Calculated properties

r2SCAN meta-GGA predicts that H_i near the Al2SiO5/GaN(0001) interface (GaN side of interface 1 ((0001) Ga face, adjoining Al2SiO5), distance 1.8 Å, bonded neighbors 1 N for charge +1 and 1 Ga for charge -1) (remark: one site in one model; a metastable level in HSE06; the H stays a proton, with its electrons on the stack's own atoms; its depth differs with its charge; the same calculation in HSE06 missed its lab check) has a trap energy ET − EV for the 0/-1 transition, with respect to the GaN valence band of 1.52 eV.
HSE06 hybrid DFT predicts that an O-vacancy–2H complex near the interface of a SiO2 overlayer on the polar GaN faces (interface 2, GaN (000-1) (N face)/amorphous SiO2, d = 1.4 Å into the SiO2) (remark: one site in one model; a metastable level; the passivant doesn't stay bonded at the defect; the defect moves or rebonds away from this site; includes a wider rearrangement of the stack; this method missed its lab check) has a trap energy ET − EV for the +3/+2 transition, with respect to the GaN valence band of 1.09 eV.
TASK gives a near-interface V_O–S defect in the Al2O3/GaN(0001) stack (interface 1, GaN (0001) (Ga face)/amorphous Al2O3, d = 0.8 Å into the Al2O3) (remark: one site in one model; one charge is only metastable; the same calculation in HSE06 missed its lab check) a trap energy ET − EV for the +1/0 transition, with respect to the GaN valence band of -0.62 eV.
r2SCAN meta-GGA predicts that a Ga dangling bond with three N back-bonds plus an added F atom near the interface between Si3N4 and GaN(1-100) (at a depth of 0.6 Å in the GaN from interface 1) (remark: one site in one model; a metastable level in HSE06; a lower structure may be missing; the passivant also bonds to other atoms; the carrier is trapped on other atoms nearby; the same calculation in HSE06 missed its lab check) has a trap energy ET − EV for the +1/0 transition, with respect to the GaN valence band of 0.77 eV.
TASK predicts that a Ga vacancy near the interface of pseudomorphic Al0.5Ga0.5N on GaN(0001) (1.6 Å into the Al0.5Ga0.5N from interface 1, the Ga face, (0001), of GaN against Al0.5Ga0.5N, at a site bonded to 4 N) (remark: one site in one model; one charge is only metastable; the defect moves or rebonds away from this site; the same calculation in HSE06 missed its lab check) has a trap energy ET − EV for the +3/0 transition, with respect to the GaN valence band of -0.03 eV.
HSE06 hybrid DFT predicts that an Al vacancy near the pseudomorphic Al0.25Ga0.75N/GaN(0001) interface (1.6 Å from interface 1 toward the Al0.25Ga0.75N interior, Ga-face ((0001)) GaN abutting Al0.25Ga0.75N, 4 N neighbour shell) (remark: one site in one model; a metastable level; a broken-symmetry spin state; this method missed its lab check) has a trap energy ET − EV for the +1/0 transition, with respect to the GaN valence band of 0.73 eV, a trap depth below the GaN conduction band edge, +1/0 transition of 2.48 eV, a trap energy ET − EV for the +1/0 transition, with respect to the Al0.25Ga0.75N valence band of 0.93 eV and a trap depth below the Al0.25Ga0.75N conduction band edge, +1/0 transition of 2.79 eV.
TASK predicts that O_i near the HfO2/GaN(0001) interface (1.0 Å into the amorphous HfO2 from interface 1, the Ga face, (0001), of GaN against HfO2, bonded to 2 Ga + 1 N at charge +2, bonded to 1 Ga + 2 Hf at charge -2) (remark: one site in one model; the defect moves or rebonds away from this site; its depth differs with its charge; the same calculation in HSE06 missed its lab check) has a trap energy ET − EV for the +2/0 transition, with respect to the GaN valence band of 0.08 eV.